DFT results

- TiSn3S7Te [P3m1, #156]: r²SCAN+rVV10 volumetric mass density 4.500 g cm⁻³, mean nearest-neighbour (NN) spacing 2.574 angstrom, lattice parameter a 3.653 angstrom, c-axis lattice parameter 24.14 angstrom, average distance from the Ti site to its 6 nearest neighbors 2.481 angstrom